Computed values

According to PBEsol on HSE06 geometries, a Zn_Al-C_N pair in aluminum nitride (AlN) (charge -1, spin 1/2, about C3v symmetry, nucleus: Al with 4 N at 1.85 to 1.90 Å, 3.74 Å from the atom with the most spin, mean of 6 alike) (remark: the isotropic part lacks core polarization) has an isotropic ²⁷Al hyperfine coupling a of -1.38 MHz and an axial ²⁷Al hyperfine coupling b (A∥ = a + 2b) of 0.31 MHz.